r2SCAN predicts that Mo diffusion along the coincidence interface of Ru(0001) with β-Si3N4(0001) (matched at 25:3 surface cells, rotated by 30°, Si3N4 strained by 2.6% and 2.6%) (remark: this method missed its lab check; an idealized interface) has a segregation energy from its most stable site in bulk Ru (negative if bound) of -0.54 eV.